First-principles data

1. MnTiGeO6 (P42nm): r2SCAN+U net magnetization 0.40 T
2. YTa₂Ga₂ (I4/mmm, No. 139): r²SCAN principal EFG component V_zz at the Ga site -1.98 ×10²¹ V/m², (V_xx − V_yy)/V_zz at the Ga site 0.00, magnitude of the Ga quadrupole coupling constant 8.18 MHz, highest Ga NQR frequency 4.09 MHz
3. Fe₄Co (C2/m, No. 12): r²SCAN magnetic moment per atom 2.49 μ_B/atom
4. CsNa2Y2(BO3)(PO4)2 (Cmcm): r²SCAN principal EFG component V_zz at the Cs site 5.11 ×10²¹ V/m², (V_xx − V_yy)/V_zz at the Cs site 0.36, magnitude of the Cs quadrupole coupling constant 0.424 MHz, highest Cs NQR frequency 0.090 MHz, principal EFG component V_zz at the Na site 1.92 ×10²¹ V/m², (V_xx − V_yy)/V_zz at the Na site 0.48
5. C₁₅H₈Br₂N₂ (P1̄, No. 2): r2SCAN+SOC spin-splitting energy ΔE (VB) 0.00 meV, VB spin-splitting coefficient α 0.00 eV Å, spin splitting of the conduction band 0.00 meV, conduction-band spin-splitting coefficient α 0.00 eV Å
6. CaRh6SbAs3 (P-6m2): r²SCAN average Bader volume per Ca atom 12.6 Å³, average Bader volume per Rh atom 16.8 Å³, average Bader volume per Sb atom 15.2 Å³, average Bader volume per As atom 16.6 Å³
7. PdBi₂ (Fm3̄m, No. 225): r2SCAN+rVV10 ratio of absorption cross-section to particle volume for a small sphere suspended in water at wavelengths of 400 to 700 nm 14 μm²/μm³, ratio of absorption cross-section to particle volume for a small sphere suspended in water at wavelengths of 700 to 1350 nm 4.4 μm²/μm³
8. Cs₂Na₂PuS₄ (C2/m, No. 12): r2SCAN+rVV10 average Bader volume per Cs atom 38.3 Å³, average Bader volume per Na atom 9.0 Å³, average Bader volume per Pu atom 19.8 Å³, average Bader volume per S atom 35.2 Å³
9. Bi2InCrO6 (P21/c): r2SCAN+U principal EFG component V_zz at the Bi site -12.0 ×10²¹ V/m², (V_xx − V_yy)/V_zz at the Bi site 0.70, magnitude of the Bi quadrupole coupling constant 122 MHz, highest Bi NQR frequency 19.6 MHz, principal EFG component V_zz at the In site -2.63 ×10²¹ V/m², (V_xx − V_yy)/V_zz at the In site 0.88
10. AgZn(SO₄)₂ (C2/m, No. 12): r²SCAN 4d-projected electron count per Ag site in the occupied bands 9.4, centroid of the occupied Ag 4d PDOS (E_VBM = 0) -2.66 eV, 3d-projected electron count per Zn site in the occupied bands 10, centroid of the occupied Zn 3d PDOS (E_VBM = 0) -4.46 eV, 3p-projected electron count per S site in the occupied bands 1.2, centroid of the occupied S 3p PDOS (E_VBM = 0) -6.81 eV
11. MgZn₂IrO₆ (R3, No. 146): r²SCAN modulus of rigidity 71.1 GPa, tensile modulus 187 GPa, Poisson coefficient 0.32, mass per unit volume 7.02 g/cc, K 167 GPa, universal anisotropy 0.05
12. Y₂InTe₄ (Fd3̄m, No. 227): r2SCAN+rVV10 (remark: metallic, and in good metals electrons carry most of the heat) Pugh's ductility index (B/G) 3.78, longitudinal sound velocity v_L 3.12 km/s, shear sound velocity 1.38 km/s, average sound speed v_avg 1.56 km/s, Θ_D 140 K, glass limit of κ_lat 0.30 W/(m K)
13. Pt₉CuSn₂ (P4/mmm, No. 123): r²SCAN 5d-projected electron count per Pt site in the occupied bands 9.0, barycentre of the filled part of the Pt 5d band referenced to the Fermi energy -3.34 eV, 3d-projected electron count per Cu site in the occupied bands 9.7, barycentre of the filled part of the Cu 3d band referenced to the Fermi energy -1.97 eV, 5s-projected electron count per Sn site in the occupied bands 1.4, barycentre of the filled part of the Sn 5s band referenced to the Fermi energy -8.11 eV
14. BaSrSb₄ (Pm, No. 6): r2SCAN+rVV10 Re ε_r at 633 nm wavelength 9.7, ε″(633 nm) 14
15. Sc5CoCu4 (P4/mmm): r²SCAN magnetic moment per atom 0.00 μ_B/atom
16. C₉H₁₃Cl₂N₃O₄PtS (P1̄, No. 2): r2SCAN+rVV10 2p-projected electron count per C site in the occupied bands 2.8, centroid of the occupied C 2p PDOS (E_VBM = 0) -5.44 eV, 2p-projected electron count per O site in the occupied bands 4.5, centroid of the occupied O 2p PDOS (E_VBM = 0) -4.23 eV, 3p-projected electron count per S site in the occupied bands 2.4, centroid of the occupied S 3p PDOS (E_VBM = 0) -6.76 eV